First-principles data

Q: What does PBEsol give for In₅GaAs₃Sb₃ (Pmm2) (remark: doubtful)?
A: The extinction coefficient at 589 nm is 1.618.

Q: What does PBEsol give for TaPd₇ (C2/m) (remark: doubtful: two programs disagree under PBEsol)?
A: The extinction coefficient at 589 nm is 4.422.

Task: estimate the PBEsol result for RbBrI6 (C2/m) (on the lattice of CsBrI6) (remark: doubtful).
Answer: extinction coefficient at 589 nm 2.075

Task: estimate the PBEsol result for chalcopyrite AgGaSe₂ (I4̄2d) (remark: doubtful: two programs disagree under PBEsol).
Answer: extinction coefficient at 589 nm 1.037

Task: estimate the r2SCAN+rVV10 result for In₃GaAs₃Bi (P4/mmm) (remark: doubtful).
Answer: extinction coefficient at 589 nm 4.639

Q: What does PBEsol give for MgNbCo₄Ga₂ (P4/mmm) (remark: doubtful: two programs disagree under PBEsol)?
A: The extinction coefficient at 589 nm is 2.962.

Task: estimate the PBEsol result for YLuN₂ (P3̄m1) (pressure: 4 GPa) (remark: doubtful).
Answer: extinction coefficient at 589 nm 1.101

Q: What does r2SCAN+rVV10 give for CaCu₂As₂ (P4/nmm) (remark: doubtful)?
A: The extinction coefficient at 589 nm is 1.297.

Task: estimate the r2SCANh result for YCuO₃ (Pbcm).
Answer: extinction coefficient at 589 nm 0.000

Task: estimate the TASK result for W3MoO12 (I4mm) (-2.4% uniaxial strain along [100]) (remark: doubtful).
Answer: extinction coefficient at 589 nm 0.099

Task: estimate the PBEsol result for In₄Al₂Sb₃As₃ (P4̄m2) (ε_biax = +1.2% in the (001) plane) (remark: doubtful).
Answer: extinction coefficient at 589 nm 1.319

Task: estimate the LDA result for Y₂Zn₁₇ (R3̄m) (ε_biax = +2.4% in the (0001) plane) (remark: doubtful).
Answer: extinction coefficient at 589 nm 5.224

Q: What does r2SCAN give for Pd4AgAuSn2 (P4/nmm)?
A: The extinction coefficient at 589 nm is 2.344 and the extinction coefficient at 193 nm is 1.871.

Task: estimate the PBEsol result for In7N2P5 (I-4m2) (remark: doubtful).
Answer: extinction coefficient at 589 nm 0.813

Q: What does PBEsol give for BeMg₂Te₃ (Cmc2₁) (remark: doubtful: two programs disagree under PBEsol)?
A: The extinction coefficient at 589 nm is 0.000.

Q: What does PBEsol give for V₄GaPb (P4/mmm) (remark: doubtful: two programs disagree under PBEsol)?
A: The extinction coefficient at 589 nm is 2.716.